{"compound": "cubic MnBa₂TeO₆", "space_group": "Fm3̄m, No. 225", "method": "DFT-PBEsol", "remark": "not the ground state", "net magnetic moment μ [μ_B/atom]": 0.50}
{"compound": "C38-type AlMnGe", "system": "-1% biaxial strain in the (110) plane", "method": "DFT (LDA)", "net magnetic moment μ [μ_B/atom]": 0.60, "observed": "unstrained AlMnGe (Cu2Sb type, P4/nmm): saturation moment per atom 0.567 μB"}
{"compound": "tetragonal CoCu₂Ba₂O₂S₂", "space_group": "I4/mmm, No. 139", "system": "at 6 GPa", "method": "DFT-HSE06", "net magnetic moment μ [μ_B/atom]": 0.30}
{"compound": "tetragonal manganese nickel tin nitride MnNi₂SnN", "space_group": "P4/mmm, No. 123", "method": "r2SCAN+rVV10", "net magnetic moment μ [μ_B/atom]": 0.51}